First-principles data

| crystal | case | method | mean Fe-P bond length [Å] | mean Fe-C bond length [Å] | shortest intermolecular P-H contact [Å] | shortest intermolecular H-H contact [Å] | shortest intermolecular C-H contact [Å] |
|---|---|---|---|---|---|---|---|
| solid Fe(C17H29)(P5) (C17H29 has SMILES CC(C)(C)c1cc(C(C)(C)C)[c-](C(C)(C)C)c1) | molecular crystal, space group P21/c, Z = 4 in the primitive cell | rev-vdW-DF2 | 2.374 | 2.096 | 2.82 | 2.26 | 2.93 |